First-principles data

r²SCAN gives O at a vacancy trap on the Si sublattice of NbSi2 (niobium disilicide) (space group P6_222) (O next to 1 Si) a shortest O-Si distance of 1.69 Å and a distance of O from the nearest ideal Si site (a vacated one) of 1.05 Å.